ordered AgBr0.2I0.8 (space group I4/mmm) | r2SCAN (remark: without LO-TO splitting) | top zone-centre optical mode 120 cm-1
Pt4Cu (space group I4/m) | EAM (force field) (remark: without LO-TO splitting) | top zone-centre optical mode 187 cm-1